Formula & Case & Functional & Remark & Result \\
\hline
amorphous indium gallium oxide with an atomic In:Ga ratio of 2:1 & In atom (bonded to 5 O; 2.29 Å from the defect) at an O vacancy (charge +2; the missing O was bonded to 3 In; nearest metals In at 2.3 Å, In at 2.6 Å, Ga at 2.9 Å, In at 3.3 Å and Ga at 3.4 Å) & LAK on r²SCAN geometries & such values missed their lab check, which had only other elements; a learned potential made the glass & indium-115 quadrupolar coupling C_Q 238 MHz \\
amorphous indium gallium oxide with an atomic In:Ga ratio of 1:1 & In atom (bonded to 6 O; 3.88 Å from the defect) at an O vacancy holding one H (charge +1; as H on metal; the missing O was bonded to 1 In and 2 Ga; nearest metals Ga at 1.9 Å, In at 2.2 Å, Ga at 2.4 Å, Ga at 2.9 Å and Ga at 3.5 Å) & HSE06 on r²SCAN geometries & such values missed their lab check, which had only other elements; a learned potential made the glass & indium-115 quadrupolar coupling C_Q 245 MHz \\
amorphous In-Zn oxide (In:Zn = 2:1) & In atom (bonded to 6 O; 2.67 Å from the defect) at two interstitial H from a split H2 (charge 0; as one H on metal and a hydroxyl; the metals nearest to either H are Zn at 1.6 Å, Zn at 1.7 Å, In at 2.6 Å, Zn at 2.6 Å and In at 2.6 Å) & LAK on r²SCAN geometries & such values missed their lab check, which had only other elements; a learned potential made the glass & indium-115 quadrupolar coupling C_Q -269 MHz \\
amorphous indium zinc oxide with an atomic In:Zn ratio of 5:1 & In atom (bonded to 6 O at 2.07 to 2.63 Å), quenched, defect-free, sample ID 4 & r²SCAN with semicore states & such values missed their lab check, which had only other elements; a learned potential made the glass & indium-115 quadrupolar coupling C_Q -349 MHz \\
amorphous multicomponent oxide with In, Ga and Zn cations in a mole ratio of 3:1:1 & In atom (bonded to 5 O; 3.31 Å from the defect) at interstitial H (charge +1; as a hydroxyl; nearest metals In at 2.3 Å, In at 2.6 Å, In at 2.7 Å, In at 2.9 Å and In at 3.3 Å) & LAK on r²SCAN geometries & such values missed their lab check, which had only other elements; a learned potential made the glass; includes a lasting rearrangement of the glass & indium-115 quadrupolar coupling C_Q 324 MHz \\
amorphous multicomponent oxide with In, Ga and Zn cations in a mole ratio of 3:2:1 & In atom (bonded to 6 O; 3.19 Å from the defect) at an O vacancy holding one H (charge +1; as H on metal; the missing O was bonded to 1 Ga and 3 Zn; nearest metals Ga at 1.8 Å, Zn at 2.1 Å, Zn at 2.4 Å, Zn at 2.5 Å and In at 3.2 Å) & r2SCAN meta-GGA & such values missed their lab check, which had only other elements; a learned potential made the glass & indium-115 quadrupolar coupling C_Q 258 MHz; η (EFG) 0.66 \\
amorphous multicomponent oxide with In, Ga and Zn cations in a mole ratio of 4:1:1 & In atom (bonded to 5 O and 1 H; to 6 O without the defect; 2.40 Å from the defect) at an O vacancy holding one H (charge +1; as H on metal; the missing O was bonded to 2 In and 1 Ga; nearest metals Ga at 1.7 Å, In at 2.4 Å, In at 2.6 Å, In at 3.3 Å and In at 3.6 Å) & r2SCAN meta-GGA & such values missed their lab check, which had only other elements; a learned potential made the glass & indium-115 quadrupolar coupling C_Q 306 MHz; η (EFG) 0.10 \\
am-In$_{2}$O$_{3}$ & In atom (bonded to 5 O at 2.03 to 2.32 Å), quenched, defect-free, sample ID 7 & LAK on r²SCAN geometries & such values missed their lab check, which had only other elements; a learned potential made the glass & indium-115 quadrupolar coupling C_Q -245 MHz \\
amorphous indium gallium oxide with an atomic In:Ga ratio of 3:1 & In atom (bonded to 6 O at 2.12 to 2.26 Å), quenched, defect-free, sample ID 5 & r²SCAN with semicore states & such values missed their lab check, which had only other elements; a learned potential made the glass & indium-115 quadrupolar coupling C_Q -181 MHz \\
amorphous indium gallium oxide with an atomic In:Ga ratio of 1:2 & In atom (bonded to 5 O and 1 H; to 5 O without the defect; 2.05 Å from the defect) at an O vacancy holding one H (charge +1; as H on metal; the missing O was bonded to 1 In and 2 Ga; nearest metals Ga at 1.8 Å, Ga at 1.9 Å, In at 2.1 Å, Ga at 3.0 Å and Ga at 3.3 Å) & LAK on r²SCAN geometries & such values missed their lab check, which had only other elements; a learned potential made the glass & indium-115 quadrupolar coupling C_Q 272 MHz \\